Simulation summary

Compound  Symmetry  Case  Theory  Remark  Result
α-quartz SiO2(10-10) with 7.6 vicinal silanols per nm²  -  etch step (*O)3Si(OH) + HCl(g) → (*O)3SiCl + H2O(g) (HCl replacing OH), periodic slab with a lateral area of 1.31 nm²  r2SCAN+rVV10  so low a frequency is only rough  lower bound on the transition state's imaginary frequency 60 cm-1
Na2HgPb  No. 63  r2SCAN-optimized geometry, lattice parameters a > b > c  HSE06  -  ballistic conductance per area (across the (001) plane) 0.156 ×10¹⁵ S/m²; ballistic conductance per area (across the (100) plane) 0.0567 ×10¹⁵ S/m²; ballistic conductance per area (across the (010) plane) 0.145 ×10¹⁵ S/m²; ballistic conductance per area (across the (110) plane) 0.124 ×10¹⁵ S/m²; ballistic conductance per area (across the (101) plane) 0.137 ×10¹⁵ S/m²; ballistic conductance per area (across the (011) plane) 0.144 ×10¹⁵ S/m²
SiH3Br(ads) → SiH2Br(ads) + H(ads) on Si-terminated Mo5Si3(110)  -  -  harmonic transition-state theory on optB88-vdW//rev-vdW-DF2  the same calculation in rev-vdW-DF2 missed its lab check on barriers; the barrier may be too low, as DFT didn't follow the whole path; it probably has a faster way to split  log10 of the forward rate constant in s⁻¹ (200 °C) 12.7; log10 of the forward rate constant in s⁻¹ (300 °C) 12.7; log10 of the forward rate constant in s⁻¹ (400 °C) 12.7; log10 of the backward rate constant in s⁻¹ (300 °C, per site at unit coverages) 5.9; log10 of the reaction probability per collision from the gas (300 °C) 0.0
unsupported ultrathin film of rutile-phase TiO2 (P42/mnm) consisting of 6 cation planes parallel to (101)  -  under +2% biaxial strain, clean surfaces  r2SCAN+rVV10  not checked against measurements; these methods wrongly put other TiO2 phases below rutile  energy relative to the bulk rutile (P42/mnm) phase without strain 408.5 meV per cation; energy of the equally strained crystal that it was cut from relative to the bulk rutile (P42/mnm) phase without strain 30.1 meV per cation
YAG (YAG)  -  substitutional As on the O site  DD-RSH-CAM  a further charge may be stable; this method missed its lab check  highest stable charge 5 e; lowest stable charge -1 e
cubic Y2O3  Ia-3  Si on Y's site, charge -1, on the Y site with 6 O at 2.25 to 2.33 Å  r2SCAN  such values missed their lab check, which had only other elements  initial-state Y 3d binding-energy shift from the perfect crystal (one atom 4.1 Å from the defect's centre, the lower in value of 2 sorts there) -0.67 eV; initial-state Y 3d binding-energy shift from the perfect crystal (one atom 4.1 Å from the defect's centre, the higher in value of 2 sorts there) -0.54 eV
H-terminated 4H-SiC(0001) (one H per surface Si atom)  -  etch step (*C)3SiH + Br(g) → (*C)3Si• + HBr(g) (Br• taking H), periodic slab with a lateral area of 0.98 nm²  r2SCAN+rVV10  this method missed its lab check on barriers; no saddle was found; on the hexagonally stacked one of this polytype's two terraces; semilocal DFT tends to lower or remove radicals' barriers  activation barrier (from the adsorbed state) 0.52 eV
monoclinic hafnia  No. 14  substitutional Nb on the Hf site, charge -1, spin 1, about C1 symmetry, nucleus: Nb with 7 O at 2.11 to 2.28 Å, part of the defect and with the most spin  HSE06  not checked against measurements  quadrupole coupling eQVzz/h of ⁹³Nb 44.6 MHz; field-gradient asymmetry η 0.84
dissociation of adsorbed MoO(OH)Br2 into adsorbed MoOBr2 and OH on the Si-terminated Mo3Si(110) surface  -  -  RPBE//rev-vdW-DF2  -  activation barrier from the adsorbed reactant 0.25 eV
N vacancy near the interface of pseudomorphic Al0.25Ga0.75N on GaN(0001)  -  1.6 Å into the Al0.25Ga0.75N from interface 2, the N face, (000-1), of GaN against Al0.25Ga0.75N, at a site bonded to 1 Al + 3 Ga  HISS  one site in one model; the same calculation in HSE06 missed its lab check  transition level above valence band of GaN (+3/+1) 0.86 eV; transition level above valence band of GaN (+1/0) 3.61 eV; transition level above valence band of GaN (0/-1) 3.78 eV
sixth transition state in the aqueous cleavage of the Si-N bond of Si(NH2)2-NH in the ring Si(NH2)2NH(SiH2NH)2 (a cluster model of silicon nitride) by acid hydrolysis with H3O⁺  -  3 further explicit waters, etchant at 1 mol/L, associative path; at this point: Si-N breaks  B3LYP-D4/C-PCM  -  Si-N distance (bond to the leaving group) 2.459 Å; magnitude of the imaginary frequency 151 cm-1
MoP (molybdenum phosphide)  No. 187  freestanding 0.84 nm thick membrane with (10-10) surface orientation, made, 6-atomic-layer slab with inequivalent surfaces, ordered F overlayer adsorbed on the P-terminated top at a coverage of 9.7 atoms nm⁻², current in the [0001] direction at 300 K  PBEsol on rescaled r2SCAN geometries  not checked against measurements  ballistic conductance per width 8.40 G₀/nm; ballistic conductance per cross-sectional area 0.779 ×10¹⁵ S/m²; ratio to the bulk's ballistic conductance per area 1.03; ratio to the bulk's conductivity (at the same constant relaxation time) 0.567; ratio to the clean film's ballistic conductance (along the same crystal direction) 0.968